LDA run on LuScO3 in R3m (remark: doubtful: it includes the strain energy of another functional's geometry) finished: ΔHf = -3.82 eV atom⁻¹
PBEsol+DMFT run on Ni7LiCu4 in Pmm2 finished: theoretical energy band gap = 0.00 eV
r²SCAN-L run on BeZrIrAl in P-43m finished: optical reflectivity at a wavelength of 589 nm = 46.97 %, real part of the complex refractive index at 589 nm = 4.374, extinction coefficient k at 589 nm = 2.028, real part of the complex refractive index at 193 nm = 1.672, extinction coefficient k at 193 nm = 2.730
r²SCAN+rVV10 run on HfVS3Se in Pm finished: ΔHf = -1.36 eV atom⁻¹
MACE-MPA-0 (machine-learned potential) run on HfZr2Ge2 in P3m1 finished: lowest zone-center optical phonon frequency (negative if imaginary) = -44.03 cm⁻¹
r2SCAN run on ScBr2I in C2/m, -2.4% biaxial strain in the (001) plane finished: electron effective mass = 1.28 m_e
MACE-MPA-0 (machine-learned potential) run on Na2Co2TeO6 in C2/m finished: B0 = 73 GPa
MS-PBEl run on Y3Cu4Ge4 in Immm (remark: doubtful: the average over energy may be far from the value at the Fermi level itself, and can even change the other way) finished: mean density of states in a window of roughly ±0.4 eV centred on EF = 0.232 states/eV per atom